First-principles data

rev-vdW-DF2 run on AuBNCl (P3m1, No. 156) (remark: doubtful) finished: density of states within about 0.2 eV of the Fermi level = 0.330 states/eV per atom
LDA run on Cu2ZrP2 (P-3m1, No. 164), uniaxial [0001] strain of -2.4% finished: density of states within about 0.2 eV of the Fermi level = 0.129 states/eV per atom, energy relative to the unstrained cell = 5.484 meV/atom, uniaxial stress, positive in tension = -4.952 GPa
PBE run on Pd3Li3Al2 (Pmm2, No. 25) finished: density of states within about 0.2 eV of the Fermi level = 0.403 states/eV per atom
WC run on AgBa3N (P63/mmc) (remark: doubtful) finished: density of states within about 0.2 eV of the Fermi level = 0.787 states/eV per atom
LDA run on Au6CTe (P-6m2) finished: density of states within about 0.2 eV of the Fermi level = 0.338 states/eV per atom
PBEsol run on Ti2Zn (I4/mmm, No. 139), using the Hf2Zn cell parameters finished: density of states within about 0.2 eV of the Fermi level = 1.014 states/eV per atom, mean Fermi velocity = 2.563 10⁵ m/s
SCAN run on PtNi3Cu2Al4 (P3m1, No. 156), +1% biaxial strain parallel to (10-10), zero out-of-plane strain finished: density of states within about 0.2 eV of the Fermi level = 0.505 states/eV per atom
LDA run on Ru6Ge2Si (P-6), +1% biaxial strain in the (0001) plane, other dimensions held finished: density of states within about 0.2 eV of the Fermi level = 0.832 states/eV per atom, energy relative to the unstrained cell = 4.926 meV/atom, mean in-plane stress, positive in tension = 5.469 GPa